Computed values

## TaNbFe (Imma)
DFT (PBEsol) results
K_0: 224 GPa

## ScHfB₄ (Immm)
DFT (PBEsol) results
K_0: 232 GPa

## AlNbO₄ (P2/c)
HISS results
K_0: 237 GPa

## Sc₄C₂SSe (P-6m2)
DFT (PBEsol) results
K_0: 130 GPa

## YScF6 (Fm-3m)
DFT (PBEsol) results
K_0: 86 GPa

## TaNbPt₂Pd₈ (C2/m)
DFT (PBEsol) results
K_0: 225 GPa

## TiCu₂Si (P4/mmm)
HSE06 hybrid DFT results
remark: doubtful: it relaxed to a cell whose proportions differ from the given one's by over 8%
K_0: 138 GPa

## CoNi₂Pd (R-3m)
DFT (PBEsol) results
K_0: 220 GPa